Simulation summary

Within transition-state theory on r2SCAN+rVV10, the reaction [C6H5N]H* + Hf(NEtMe)4 → [C6H5N]Hf(NEtMe)3* + HNEtMe (Hf(NEtMe)4 = tetrakis(ethylmethylamido)hafnium) at a full inhibitor layer of aniline (bound by aniline + OH* → C6H6N* + H2O; 4.2 per nm²), less one molecule per cell, on a-HfO₂ with a surface OH coverage of 6.7 per nm² (10 Pa gas pressure, 1.19 nm² cell) (remark: not checked against measurements; crowded by its periodic images; one patch of a glass that a learned potential made; with estimated vibrations) is found to have a log10 of the site-normalized net reaction rate in s⁻¹ at 150 °C, with competing channels neglected of -5.6.
The reaction HfCp2Me2 → C12H15Hf* + H* (by C-H scission; HfCp2Me2 = bis(cyclopentadienyl)dimethylhafnium) at a full inhibitor layer of butanethiol (bound by BuSH → C4H9S* + ½ H2; 5.7 per nm²), less one molecule per cell, on clean Ru(0001) (10 Pa gas pressure, 1.57 nm² cell) was studied in transition-state theory on optB88-vdW//r2SCAN+rVV10 (remark: not checked against measurements; an unconfirmed saddle; assumes that the H is carried off; the inhibitors move aside, over an unknown barrier; with estimated vibrations), where its log10 of the site-normalized net reaction rate in s⁻¹ at 150 °C, with competing channels neglected equals -16.1, its log10 of the site-normalized net reaction rate in s⁻¹ at 250 °C, with competing channels neglected equals -13.7 and its log10 of the site-normalized net reaction rate in s⁻¹ at 350 °C, with competing channels neglected equals -12.0.
The reaction C5H10F3OSi* + H* → C5H11F3OSi at a full inhibitor layer of (dimethylamino)dimethyl(3,3,3-trifluoropropyl)silane (bound by SiMe2(C2H4CF3)(NMe2) + H* → SiC5H10F3* + C2H7N; 2.1 per nm²) on a-SiO₂ with a surface OH coverage of 4.1 per nm² (1.45 nm² of surface per supercell) was studied in transition-state theory on HSE06-D3(BJ)//r2SCAN+rVV10 (remark: r2SCAN+rVV10 missed its lab check on layers' densities and losses; no saddle was found; one patch of a glass that a learned potential made; the reference surface relaxed to a lower form; the slab has a lower form), where its log10 of the site-normalized net reaction rate in s⁻¹ at 150 °C, with competing channels neglected equals -13.8, its log10 of the site-normalized net reaction rate in s⁻¹ at 250 °C, with competing channels neglected equals -7.5, its log10 of the site-normalized net reaction rate in s⁻¹ at 350 °C, with competing channels neglected equals -3.2 and its log10 of the site-normalized net reaction rate in s⁻¹ at 450 °C, with competing channels neglected equals -0.2.
Within transition-state theory on r2SCAN+rVV10, the reaction Ru(EtCp)2 → C14H17Ru* + H* (by C-H scission, on the surface's metal atoms; Ru(EtCp)2 = bis(ethylcyclopentadienyl)ruthenium) at a full inhibitor layer of methanesulfonic acid (bound by MeSO3H → CH3SO3* + ½ H2; 5.6 per nm²) on TiN (100), bare (10 Pa gas pressure, 1.78 nm² cell) (remark: not checked against measurements; a surface atom is drawn up, over an unknown barrier; from a constrained structure, not a true saddle; its electronic state is in doubt; the final products' energy is unknown; with estimated vibrations) is found to have a log10 of the site-normalized net reaction rate in s⁻¹ at 150 °C, with competing channels neglected of -71.9, a log10 of the site-normalized net reaction rate in s⁻¹ at 250 °C, with competing channels neglected of -58.4 and a log10 of the site-normalized net reaction rate in s⁻¹ at 350 °C, with competing channels neglected of -49.1.
The reaction Hf(NMe2)4 → Hf(NMe2)3* + NMe2* (Hf(NMe2)4 = tetrakis(dimethylamido)hafnium) at a full inhibitor layer of butanethiol (bound by BuSH → C4H9S* + ½ H2; 5.3 per nm²) on W(110), with half a layer of O in threefold hollows (2×1) (1.70 nm² cell, gas at 10 Pa) was studied in transition-state theory on r2SCAN+rVV10 (remark: not checked against measurements; from a constrained structure, not a true saddle; the final products' energy is unknown; with estimated vibrations), where its log10 of the site-normalized net reaction rate in s⁻¹ at 150 °C, with competing channels neglected equals -77.1, its log10 of the site-normalized net reaction rate in s⁻¹ at 250 °C, with competing channels neglected equals -63.7 and its log10 of the site-normalized net reaction rate in s⁻¹ at 350 °C, with competing channels neglected equals -54.6.
The reaction HfCp(OMe)3 → Hf(C5H5)(OMe)2* + OMe* (HfCp(OMe)3 = (cyclopentadienyl)trimethoxohafnium) at a full inhibitor layer of butanethiol (bound by BuSH → C4H9S* + ½ H2; 6.1 per nm²) on clean Cu(111) (10 Pa gas pressure, 1.48 nm² cell) was studied in transition-state theory on r2SCAN+rVV10 (remark: not checked against measurements; a surface atom is drawn up, over an unknown barrier; from a constrained structure, not a true saddle; the final products' energy is unknown; with estimated vibrations), where its log10 of the site-normalized net reaction rate in s⁻¹ at 150 °C, with competing channels neglected equals -48.7, its log10 of the site-normalized net reaction rate in s⁻¹ at 250 °C, with competing channels neglected equals -40.2 and its log10 of the site-normalized net reaction rate in s⁻¹ at 350 °C, with competing channels neglected equals -34.4.